Simulation summary

| formula | space group | case | theory | remark | result |
|---|---|---|---|---|---|
| amorphous phase of In-Ga-Zn-O with 2:1:1 cation stoichiometry | - | O atom (bonded to 2 In, 1 Ga and 1 Zn at 1.93 to 2.24 Å), defect-free, quenched sample 3 | LAK on r2SCAN geometries | such values missed their lab check; a learned potential made the glass | nuclear quadrupole coupling constant C_Q of ¹⁷O -1.23 MHz |
| clean Cu(111) | - | one impact of a neutral 35 eV Ar atom, incident along the normal, aimed at a point 0.1 Å from the highest Cu atom, on a line that passes 0.10 Å from Cu at the top and 1.36 Å from Cu 2.1 Å below the top, slab at 0 K, depths below the host's highest atom, negative above it | r2SCAN molecular dynamics | one trajectory, not a mean | PE gain (t = 1 fs) -0.03 eV; PE gain (t = 6 fs) -0.02 eV; PE gain (t = 11 fs) 0.15 eV; PE gain (t = 16 fs) 1.35 eV; PE gain (t = 21.4 fs) 13.86 eV; PE gain (t = 23.9 fs) 22.74 eV |
| YNiSn | Pnma | r2SCAN structure, axes b < a < c | HSE06 + Boltzmann transport with a constant relaxation time | the same calculation in r2SCAN missed its lab check on Hall coefficients for a constant mean free path; so anisotropic that a polycrystal's value can lie far from the mean | normal Hall coefficient at 295 K (low field along a, negative for n-type conduction) 7.42 ×10⁻¹⁰ m³/C; ordinary low-field Hall coefficient RH for B ∥ b at 295 K (negative for electrons) -0.305 ×10⁻¹⁰ m³/C; normal Hall coefficient at 295 K in a weak magnetic field parallel to c (negative for n-type conduction) 3.79 ×10⁻¹⁰ m³/C; ordinary ⟨RH⟩ (295 K, B → 0, orientation average) 3.64 ×10⁻¹⁰ m³/C |
| FE Hf0.5Zr0.5O2(001) (Pca2_1) between (001)-oriented copper plates with no voltage across them | - | 8 cation planes thick, ordered alloy, fcc Cu strained to fit the film, abrupt single-domain model, polarization counted from cubic fluorite | LDA on r2SCAN+rVV10 geometries | not checked against measurements | out-of-plane electric field in the film (negative when opposite to the polarization) 0.2 MV/cm |
| WHBr adsorbed on W(110) | - | - | optB88-vdW//rev-vdW-DF2 | the same calculation in rev-vdW-DF2 missed its lab check | ΔE_form with W(s) and HBr(g) as reference states -1.75 eV |
| monoclinic ZrO2 | P21/c | Sn_Zr, neutral, 1e20 defects/cm³ | PBEsol (partly with r2SCAN force constants) + T-matrix and Boltzmann transport | the same calculation in r2SCAN missed its lab check; the host's anharmonic force constants fit less well than usual | average inverse phonon lifetime due to defects at 1.5 THz 0.98 ns⁻¹; average inverse phonon lifetime due to defects at 2 THz 3.6 ns⁻¹; average inverse phonon lifetime due to defects at 3 THz 34 ns⁻¹; average inverse phonon lifetime due to defects at 4 THz 31 ns⁻¹; average inverse phonon lifetime due to defects at 6 THz 21 ns⁻¹; average inverse phonon lifetime due to defects at 8 THz 41 ns⁻¹ |
| amorphous SiO2 with 4.1 OH per nm² | - | reaction O-H* + HfI4 → O-HfI3* + HI at a full inhibitor layer of butylphosphonic acid (bound by BuPO3H2 + OH* → PC4H10O3* + H2O; 3.4 per nm²), less one molecule per cell,, 1.45 nm² cell, gas at 10 Pa | transition-state theory on r2SCAN+rVV10 | not checked against measurements; an unconfirmed saddle; one patch of a glass that a learned potential made; the separated products may be too high; the slab has a lower form; with estimated vibrations | log10 of the net rate per site in s⁻¹ at 150 °C, for this reaction in the absence of competing ones -4.8; log10 of the net rate per site in s⁻¹ at 250 °C, for this reaction in the absence of competing ones -1.3; log10 of the net rate per site in s⁻¹ at 350 °C, for this reaction in the absence of competing ones 1.0 |
| one N atom replacing one O atom in amorphous Ga-Zn oxide (Ga:Zn atomic ratio 1:2) | - | at an O site originally bonded to Ga at 1.86 Å, Ga at 1.87 Å, Zn at 2.00 Å | HSE06 (relaxed in HSE06) | a learned potential made the glass; not checked against measurements, and a related check on crystals missed; one site in one model | (0/+) donor level below the conduction band 1.15 eV; (-/0) acceptor level below the conduction band 1.28 eV; (-/+) transition level above the valence band 1.62 eV; (0/+) donor level above the valence band 1.68 eV; (-/0) acceptor level above the valence band 1.55 eV |
| AlN (wurtzite), Zn content 8.33% and Hf content 8.33% of cation sites | - | (0001) film at 0% biaxial strain, one quasi-random Al40Zn4Hf4N48 cell | LDA | the same calculation in r2SCAN+rVV10 missed its lab check | ε∞ (E ⊥ c) 4.94; εzz^∞ (z ∥ c) 5.26 |
| aqueous [Ca(H2PO4)(H2O)7]⁺ | - | dodecahedral, singlet, ligand bound by 1 phosphoryl O, protonated at phosphoryl O ×2; ligand, in any protonation state: phosphate | B3LYP-D4/C-PCM with no outer waters | - | highest harmonic vibrational frequency 3852 cm⁻¹ |
| magnesium-doped TiO2 anatase (1 Mg in place of titanium and 1 vacant oxygen site in 8 formula units) | - | lowest arrangement found, stress-free, space group Cm, the ideal anatase cell's axes a ≤ b | PBEsol on r2SCAN+rVV10 geometries | this method missed its lab check; the anatase cell is probably only metastable | electronic contribution to the permittivity along a 5.91; optical dielectric constant along the b axis 5.28; high-frequency relative permittivity parallel to the c axis 5.49 |
| subsurface oxygen occupying an interstitial position in Al-terminated theta-CuAl2(001) | - | the most weakly bound atom of an adsorbed layer of 5.5 O atoms/nm² (4 per cell), with the others left on the surface, most stable site up to 2.15 Å deep | BEEF-vdW on rescaled rev-vdW-DF2 geometries | the same calculation in rev-vdW-DF2 missed its lab check on pure metals | energy relative to adsorbed O 0.96 eV |